Calculated properties

[rVV10] C1 O2 (R-3c, no. 167), P = 1 GPa (remark: doubtful): directional harmonic mean hole mass ⟨1/m_h*⟩⁻¹ = 4.141 mₑ
[r2SCAN+SOC] Y7LuC3N (R3m), at 3 GPa: density of states within about 0.4 eV of the Fermi energy = 0.662 states/eV per atom
[AM05] C5 Si2 Ti2 V1 (P3m1, no. 156): density of states within about 0.2 eV of the Fermi energy = 0.529 states/eV per atom, largest local magnetic moment (spin contribution) = 0.010 μ_B
[HSE06] Lu1 Ni1 Zn4 (F-43m, no. 216): formation energy from the elements = -0.17 eV atom⁻¹
[HSE06] Au4 Zr1 (I4/m, no. 87): minimum optical phonon frequency ω_min at the Γ point (imaginary modes negative) = 76.88 cm⁻¹
[r2SCAN] BAlN2 (Pca21), +3% biaxial strain in the (001) plane: directional harmonic mean hole mass ⟨1/m_h*⟩⁻¹ = 0.674 mₑ, strain energy per atom = 24.64 meV atom⁻¹, half-trace of the in-plane stress tensor (compression negative) = 16.16 GPa
[PBEsol] B2 Ce2 Ni1 Rh5 (I4/mmm, no. 139): ρ = 10.13 g/cc, mean NN distance = 2.230 Å, a-axis length = 5.916 Å, c-axis lattice parameter = 8.199 Å, ⟨d⟩ from the Ni site to its 2 NNs = 1.985 Å
[PBEsol] Co1 Fe6 W1 (Fmmm, no. 69) (remark: doubtful): formation energy from the elements = 0.07 eV atom⁻¹